PBEsol run on Al2Cu2SiGeSe8 (C2) (remark: doubtful) finished: effective mass of electrons = 0.26 m_0
HSE06 run on Pd3P2O8 (P-1) finished: computed smallest direct gap = 2.731 eV, isotropic shear modulus μ (Hill approximation) = 32.28 GPa, Young's modulus E in the Hill approximation = 81.67 GPa, Poisson's ratio νH in the Hill approximation = 0.265, polycrystalline longitudinal sound velocity = 4.684 km s⁻¹, polycrystalline transverse sound velocity = 2.649 km s⁻¹
SOGGA11 run on Zr6MnSn2 (P-62m), at 8 GPa finished: V/N = 20.6 Å^3/atom
PBEsol run on CoInAlSe4 (I-4) finished: V/N = 24.6 Å^3/atom
r²SCAN run on FeLa2BaS5 (I4/mcm), FM state finished: largest local magnetic moment (spin contribution) = 3.330 μB
r2SCAN0 run on In4GaP5 (I-4) finished: computed smallest direct gap = 2.502 eV [measured: Ga0.2In0.8P (alloy, F-43m): band gap = 1.54 eV (single crystal, 300 K, direct, absorption)]
SCAN+rVV10 run on Hg2CdMgSe4 (P3m1), P3m1-ordered, unlike-pair fraction 30% (remark: doubtful: it includes the strain energy of another functional's geometry) finished: energy measured from that of the P3m1 ordering with an unlike-pair fraction of 20% = 2.041 meV atom⁻¹
PBEsol+SOC run on ZnPdLa2O6 (R-3) finished: direction-averaged hole mass mh (harmonic mean) = 2.331 m_0
revTPSS run on AuIrBa2 (R3m), (0001)-plane biaxial strain: +2.4% finished: average Fermi velocity = 2.083 10⁵ m/s
PBEsol+SOC run on FeGeOS (P4/nmm) finished: net magnetic moment μ = 0.89 μB/atom
PBEsol run on Ca2ScAgS4 (P2/m), +2.4% uniaxial strain along [100], other dimensions held (remark: doubtful: the gap is so narrow that the bands may be inverted) finished: direction-averaged hole mass mh (harmonic mean) = 0.534 m_0
TASK run on PdFe3Mn (I4mm) finished: net magnetic moment μ = 2.53 μB/atom
r²SCAN run on LiNbFeSn (F-43m), +0.5% biaxial strain in the (001) plane finished: V/N = 14.4 Å^3/atom
GFN1-xTB (tight binding) run on Pt2TiSSe5 (P3m1), (0001)-plane biaxial strain: +2% (remark: doubtful: it relaxed to a cell whose proportions differ from the given one's by over 8%) finished: V/N = 18.7 Å^3/atom
MVS run on Ca2HFBr2 (P-4m2) finished: direction-averaged hole mass mh (harmonic mean) = 2.053 m_0
PET-OMat-S (machine-learned potential) run on Al3GaBN5 (Cm) (remark: without LO-TO splitting) finished: highest optical phonon frequency at Γ = 889 cm⁻¹